At the r²SCAN+rVV10 level, atomic H adsorbed on chlorinated rutile TiO2(110), with 2.6 terminal Cl and 2.6 bridging Cl per nm² (coverage 0.87 per nm²) (remark: not checked against measurements; a self-trapped state could be lower; the gap nearly closes, so it's sensitive to the cell and method; depends on the slab's thickness) shows a ΔE_ads (negative means binding) of -2.81 eV and an energy of adsorption from half an isolated H2 molecule of -0.47 eV.
At the PBE0-D3(BJ)//ωB97X-D3(BJ) level, gaseous Ir(C2H4)2⁺ (singlet, cation of: bis(ethylene)iridium) (remark: a ground state's spin is unsure; the ion may have a lower form) shows a singlet-to-triplet electronic energy change of 0.27 eV.
At the DFT-PBEsol level, rutile TiO2 with 1 Be for Ti and 2 Ta for Ti in 8 formula units (lowest arrangement found, stress-free, space group Cm, the ideal rutile cell's axes a ≤ b, single domain at 0 K and fixed strain) (remark: the same calculation in r2SCAN+rVV10 missed its lab check; the rutile cell is partly reconstructed; the cell is polar, so this may be a frozen ferroelectric's response; undoped rutile TiO2 comes out much too soft) shows an average total (electronic + ionic) dielectric constant of 71.3, a static dielectric tensor component εaa of 53.3, a static κ along the b axis of 101 and a static permittivity parallel to the c axis of 59.0.
At the r²SCAN ΔSCF on r²SCAN+rVV10 geometries level, a surface Ta atom (bonded to H and 5 N, and to Si of the adsorbate; 0.6 Å below the adsorbate-free surface's top heavy atom; one of 2 alike) beside reacted Si2H6 (split into 2 × SiH3 (on Ta)) on distorted form of the adsorbate-free c-TaN(100) surface (coverage 0.65 per nm²) (remark: its lab check passed, but had no case like this; the thin slab distorts; the surface is metastable, as it has a lower form; the slab is probably too thin, so it may be 0.4 eV off; its calibration, in a metal, may not carry over; other products may be lower) shows a Ta 4f7/2 core-level binding energy relative to EF (calibrated against one experimental peak) of 23.78 eV.
According to rev-vdW-DF2//r²SCAN+rVV10, tetrakis(tert-butoxo)hafnium adsorbed on a full inhibitor layer of acetic acid (bound by AcOH → C2H3O2* + ½ H2; 7.6 per nm²) on bare Ru(0001) (1.57 nm² cell) (remark: not checked against measurements) has a ΔE_ads for the molecularly adsorbed state (negative = stable) of -0.63 eV.
According to ωB97M-V without VV10//ωB97X-D3(BJ), gaseous SnHBr (name: bromohydridotin) (remark: not checked against measurements) has an average static electronic dipole polarizability of 10.0 Å3.
At the LC-ωPBE-D3(BJ)/SMD//B3LYP-D4 level, the splitting by HF, with water as the solvent, of the Si–O bond in the SiH2(SiH3)-OH cluster used to model silicon (3 further explicit waters, etchant at 1 mol/L, associative path) (remark: this method missed its lab check) shows a ΔG(separated reactants → reactant complex) at 25 °C of 20.1 kJ mol⁻¹, a Gibbs free energy at 25 °C of adduct intermediate Int1 referenced to the infinitely separated reactants of 56.9 kJ mol⁻¹, a Gibbs energy ΔG of the 2nd intermediate (addition complex) relative to the infinitely separated reactants at 25 °C of 11.6 kJ mol⁻¹ and a ΔG(separated reactants → product complex) at 25 °C of 12.7 kJ mol⁻¹.
At the transition-state theory on ωB97M(2)//PBE0-D3(BJ) level, the gas-phase reaction InEt3 → InHEt2 + C2H4 (remark: not checked against measurements) shows a base-10 logarithm of the high-pressure limiting rate constant (in s⁻¹) at 200 °C of -3.9, a base-10 logarithm of the high-pressure limiting rate constant (in s⁻¹) at 300 °C of -1.0 and a base-10 logarithm of the high-pressure limiting rate constant (in s⁻¹) at 400 °C of 1.1.